Calculated properties

With r2SCAN meta-GGA, we obtain for H in bcc W (at the Σ7 (321)[1̄11] STGB) (interstitial site, solute coverage 2.66 atoms/nm²) a smallest distance between an hydrogen atom and any tungsten atom of 1.91 angstrom, a net atomic charge of the H solute from Bader analysis of -0.49 e and a Δδn (normal expansion, relative to clean GB) of 0.04 angstrom.